Compound; Symmetry; System; experimental value; Theory; Remark; Result
TaGe2Sb; R3m; -; -; r2SCAN+rVV10; -; "DOS within ~0.2 eV of EF 0.522 states/eV per atom; mean Fermi speed 3.740 10⁵ m/s"
PtNi3SiGe3; Pm; +1.6% biaxial strain in the (001) plane; -; MS2; -; DOS within ~0.2 eV of EF 0.281 states/eV per atom
δ-TaN; Fm-3m; -; -; r2SCAN+SOC; doubtful; DOS within ~0.2 eV of EF 0.367 states/eV per atom
ordered Ta0.5Nb0.5C; R-3m; +2.4% biaxial strain in the (0001) plane; -; PBEsol; -; "DOS within ~0.2 eV of EF 0.343 states/eV per atom; mean Fermi speed 7.287 10⁵ m/s; energy relative to the unstrained structure 23.38 meV/atom; mean in-plane stress σ∥ (positive = tensile) 13.81 GPa"
GaAlNSb; R3m; -; -; LDA; doubtful; "DOS within ~0.2 eV of EF 0.248 states/eV per atom; mean Fermi speed 9.113 10⁵ m/s"
LiAgSn2; P-3m1; at 0.5 GPa; -; PBE; -; "DOS within ~0.2 eV of EF 0.386 states/eV per atom; mean Fermi speed 9.516 10⁵ m/s"
ordered Ta0.5Nb0.5N; P-6m2; -; -; optB88-vdW; doubtful; DOS within ~0.2 eV of EF 0.065 states/eV per atom
Y3Si2Cl; P-3m1; -; -; LDA; -; DOS within ~0.2 eV of EF 0.340 states/eV per atom
BiVS4; P-6m2; -1.2% uniaxial strain along [1-100]; -; PBE+D3(BJ); -; "DOS within ~0.2 eV of EF 0.656 states/eV per atom; spin polarization P close to the Fermi level -21.06 %; highest spin moment of any atom 0.815 μ_B; energy relative to the unstrained structure 0.762 meV/atom; σ_uniaxial (tensile > 0) -0.999 GPa"
B2 CoAl; Pm-3m; -; Young's modulus = 300 GPa (B2, 250 K); PBE; -; "DOS within ~0.2 eV of EF 0.440 states/eV per atom; mean Fermi speed 3.083 10⁵ m/s; arithmetic mean of the Voigt and Reuss shear moduli 110.9 GPa; E_Hill 275.8 GPa; second-order elastic constant C11 280.6 GPa; second-order elastic constant C12 128.6 GPa"
PtZnAl4; I422; -1.6% uniaxial strain along [001]; -; PBEsol; -; DOS within ~0.2 eV of EF 0.338 states/eV per atom
Mn; Im-3m; -; "Mn (complex cubic, I-43m): Young's modulus = 201 GPa; Mn (α, complex cubic, I-43m): shear modulus = 77.6 GPa"; PBE; not the ground state; "DOS within ~0.2 eV of EF 2.038 states/eV per atom; mean Fermi speed 2.646 10⁵ m/s; spin polarization P close to the Fermi level 51.03 %; arithmetic mean of the Voigt and Reuss shear moduli 54.23 GPa; E_Hill 151.8 GPa; second-order elastic constant C11 262.2 GPa"
Ba2TiTaO6; P4/mmm; +1% biaxial strain in the (001) plane; -; PBE; -; "DOS within ~0.2 eV of EF 0.244 states/eV per atom; energy relative to the unstrained structure 2.566 meV/atom; mean in-plane stress σ∥ (positive = tensile) 3.307 GPa"
HfZrW2Cr2; Imm2; -; -; PBEsol; -; DOS within ~0.2 eV of EF 0.539 states/eV per atom
B2 CuZr; -; +1% uniaxial strain along [110], other dimensions held; -; LAK; -; "DOS within ~0.2 eV of EF 1.477 states/eV per atom; mean Fermi speed 2.698 10⁵ m/s"
Hf2Ti2CrC5; R-3m; +2% biaxial strain in the (0001) plane; -; PBE; doubtful; DOS within ~0.2 eV of EF 0.309 states/eV per atom